monoclinic B24C3O2 (Cm) / r2SCAN+rVV10 / formation energy ΔEcp relative to the most competing phases: 7 meV atom⁻¹ / crystal binding energy relative to isolated atoms: 6.64 eV atom⁻¹
RbKBa5MgFe4W2O19 (P63mc) / DFT (r2SCAN) / formation energy ΔEcp relative to the most competing phases: 26 meV atom⁻¹
monoclinic Ni3Fe5AlCr3O15N (Cm) / DFT (r2SCAN) / formation energy ΔEcp relative to the most competing phases: 27 meV atom⁻¹
orthorhombic LuFeBC (Pmc2_1) / DFT (r2SCAN) / formation energy ΔEcp relative to the most competing phases: 173 meV atom⁻¹ / N(EF): 0.18 per eV per atom